Simulation summary

With HISS, we obtain for F on O's site in amorphous In-Ga-Zn oxide (In:Ga:Zn = 1:1:2) (at an O site originally bonded to Zn at 1.97 Å, Zn at 2.07 Å, In at 2.13 Å, In at 2.29 Å, Fermi level at the conduction band minimum, against ½F2 and ½O2) (remark: a learned potential made the glass; not checked against measurements; one site in one model) a formation energy (charge +1) of -0.61 eV.
Calculations on star-C4 adsorbed on Ir(211) (star-C4: three bare carbon atoms around a fourth) with rev-vdW-DF2 (remark: this method missed its lab check; the surface itself rearranges) yield a formation energy (against CH4(g) and H2(g)) of 6.61 eV.
Calculations on atomic N adsorbed on Co/Si-terminated CoSi(100) with rev-vdW-DF2 (remark: this method missed its lab check) yield a formation energy (against NH3(g) and H2(g)) of 0.79 eV.
With rev-vdW-DF2, we obtain for BHI adsorbed on Mo(110) (remark: this method missed its lab check; some starts fell apart, so it may be short-lived) a formation energy (against BH3(g), HI(g) and H2(g)) of -3.27 eV.
With RPBE on r2SCAN geometries, we obtain for a neutral vacancy on the C sublattice in hafnium carbide (HfC) [Fm-3m] (chemical-potential range limited by precipitation of the pure elements or by vacancies forming spontaneously, without other compounds as competing phases) (remark: not checked against measurements) a formation energy (Hf-rich) of 0.00 eV and a formation energy (C-rich) of 1.12 eV.
With optB88-vdW//rev-vdW-DF2, we obtain for CHCO on O/Ru(0001) at an O precoverage of 11.8 atoms/nm² (in-plane cell area 1.02 nm²) (remark: the same calculation in rev-vdW-DF2 missed its lab check on clean surfaces; an adsorbed state may be short-lived) a formation energy (against CH4(g), H2O(g) and H2(g)) of 3.40 eV and a change in adsorption energy from the clean surface (positive if weaker) of 1.27 eV.
With HSE, we obtain for N_O in amorphous In-Ga-Zn-O (In:Ga:Zn = 2:3:1) (site-averaged, EF at the CBM, relative to ½N2 and ½O2) (remark: a learned potential made the glass; not checked against measurements, and a related check on crystals missed; a single hole may be bound too weakly) a formation energy (charge 0) of 4.74 eV.
With RPBE//rev-vdW-DF2, we obtain for adsorbed Ta(CH3OH)(CH3O)2N on ε-TaN(10-11) (N termination) (remark: the same calculation in rev-vdW-DF2 missed its lab check) a formation energy (against Ta(s), CH4(g), H2O(g), NH3(g) and H2(g)) of -0.05 eV.